At the CCSD(T)//ωB97X-D3(BJ) level, the WHF4 + H channel of gas-phase WH2F4 dissociation (remark: not checked against measurements) shows a bond dissociation energy at 0 K of 2.08 eV.
According to r²SCAN-D4//ωB97X-D3(BJ), the gas-phase dissociation PH2(iPr) → PH2 + iPr (remark: not checked against measurements) has a bond dissociation energy at 0 K of 2.50 eV.
According to B2GP-PLYP-D3(BJ)//ωB97X-D3(BJ), vapor-phase FeCl(CO)3 splitting into neutral FeCl(CO)2 and CO fragments (remark: not checked against measurements; a ground state's spin is unsure; spin-contaminated) has a bond dissociation energy at 0 K of 1.45 eV.
According to B2GP-PLYP-D3(BJ)//ωB97X-D3(BJ), the TiCl2(NH2) + Cl channel of gas-phase TiCl3(NH2) dissociation (remark: not checked against measurements) has a bond dissociation energy at 0 K of 4.13 eV.
According to CCSD(T)//ωB97X-D3(BJ), the gas-phase dissociation HfF(NMe2) → Hf(NMe2) + F (remark: not checked against measurements) has a bond dissociation energy at 0 K of 6.91 eV.
According to ωB97M-V//ωB97X-D3(BJ), the gas-phase dissociation HfCp(OH) → Hf(OH) + Cp (remark: not checked against measurements; spin-contaminated) has a bond dissociation energy at 0 K of 4.31 eV.
According to r²SCAN-D4//ωB97X-D3(BJ), the gas-phase dissociation TaCpCl4 → TaCl4 + Cp (remark: not checked against measurements) has a bond dissociation energy at 0 K of 2.74 eV.
According to CCSD(T)//ωB97X-D3(BJ), the CCl3 + H channel of gas-phase CHCl3 dissociation (remark: not checked against measurements) has a bond dissociation energy at 0 K of 3.97 eV.
At the r²SCAN-D4//ωB97X-D3(BJ) level, the gas-phase dissociation InMe(OMe)2 → In(OMe)2 + CH3 (remark: not checked against measurements) shows a bond dissociation energy at 0 K of 2.25 eV.
According to CCSD(T)//ωB97X-D3(BJ), the gas-phase dissociation SiMe3(vinyl) → SiMe3 + C2H3 (remark: not checked against measurements) has a bond dissociation energy at 0 K of 4.30 eV.
At the B2GP-PLYP-D3(BJ)//ωB97X-D3(BJ) level, the gas-phase dissociation Mo(cod)(CO)2 → Mo(cod)(CO) + CO (cod: 1,5-cyclooctadiene) (remark: not checked against measurements) shows a bond dissociation energy at 0 K of 2.06 eV.
According to r²SCAN-D4//ωB97X-D3(BJ), the gas-phase dissociation HfBr(NMe2) → Hf(NMe2) + Br (remark: not checked against measurements; the spin-orbit correction may lower a closed shell slightly too much) has a bond dissociation energy at 0 K of 4.67 eV.
At the CCSD(T)//ωB97X-D3(BJ) level, the gas-phase dissociation Ga(vinyl) → Ga + C2H3 (remark: not checked against measurements) shows a bond dissociation energy at 0 K of 3.05 eV.
At the CCSD(T)//ωB97X-D3(BJ) level, the gas-phase dissociation BMe2(NSi2H6) → BMe2 + NSi2H6 (remark: not checked against measurements) shows a bond dissociation energy at 0 K of 5.83 eV.
According to ωB97M-V//ωB97X-D3(BJ), the PbI + I channel of gas-phase PbI2 dissociation (remark: not checked against measurements) has a bond dissociation energy at 0 K of 2.17 eV.
According to CCSD(T)//ωB97X-D3(BJ), the Hf(OH) + Cl channel of gas-phase HfCl(OH) dissociation (remark: not checked against measurements; the spin-orbit correction may lower a closed shell slightly too much) has a bond dissociation energy at 0 K of 5.19 eV.